First-principles data

crystal & space group & method & formation energy [eV per atom] \\
\hline
trigonal In$_5$AlN$_6$ & P3m1 & r2SCAN+rVV10 & -0.34 \\
tetragonal Ba$_2$HfSe$_4$ & I4/mmm & HSE06 hybrid DFT & -1.97 \\
orthorhombic Ir$_2$CuNiAl$_4$ & C222 & DFT-LDA & -0.72 \\
Ba2Al7Ge & P-4m2 & PET-OMat-S (machine-learned potential) & -0.25 \\